carbon [Fd-3m]
functional: GW (G₀W₀@PBE)
calculated band gap: 5.53 eV
experiment: band gap 5.4 eV (diamond, 0 K)

ScAg2Al [Fm-3m]
functional: revPBE
calculated band gap: 0.00 eV

SnBi2Te4, nanosheet
functional: HSE06@PBE
calculated band gap: 0.96 eV

cubic barium titanate
functional: GW (G₀W₀@PBE)
calculated band gap: 3.05 eV
experiment: band gap 3.41 eV (thermal gap from high-temperature equilibrium conductivity (above 600 C), conductivity minimum vs PO2)

nickel monoaluminide [R-3m], under uniaxial strain of +1.6% in the [1-100] direction
functional: DFT-PBEsol
calculated band gap: 0.00 eV
experiment: unstrained NiAl (CsCl structure, Pm-3m): band gap 0 eV (metallic, no gap)

In2GaAlN4 [Pm]
functional: DFT-HSE06
calculated band gap: 1.90 eV

HfSnS2Se2, nanosheet, uniaxially strained by +0.5% along a shortest lattice vector
functional: HSEsol
calculated band gap: 0.25 eV

Na2ZnHfO4 [C2/m], +3.6% [010]/[100] shear strain
functional: PBE0
calculated band gap: 5.40 eV

MgZnSe2 [P3m1]
functional: PBEsol0
calculated band gap: 3.16 eV

In3NAsSb [P3m1], pressure: 1.5 GPa
functional: revPBE+D3(BJ)
calculated band gap: 0.00 eV

HfTi3O8 [Cmmm], +0.75% (010) biaxial strain
functional: DFT-PBEsol
calculated band gap: 1.92 eV

tetragonal barium peroxide [I4/mmm]
functional: GW (G₀W₀@PBEsol)
calculated band gap: 4.00 eV

CdZnBr4, sheet
functional: DFT-HSE06
calculated band gap: 4.53 eV

SnSi7Ge8 [P-4m2]
functional: PBE0@PBE
calculated band gap: 1.42 eV

boron nitride [F-43m]
functional: vdW-DF-cx
calculated band gap: 4.51 eV
experiment: band gap 6.0 eV (cubic, uncertainty 0.5 eV, X-ray emission spectra)

SnSiO4 [P6_3]
functional: HSE06@PBE
calculated band gap: 4.74 eV